Computed values

Compound & Symmetry & Case & Theory & Total spin magnetic moment of the cell [Bohr magnetons] & Maximum spin magnetic moment on a single atom [Bohr magnetons] \\
\hline
ordered Sc$_{0.625}$Al$_{0.375}$N & P$\bar{4}$, no. 81 & neutral scandium vacancy (site 2 of 4), 32-atom cell & DFT (PBEsol) & 1 & 0.162 \\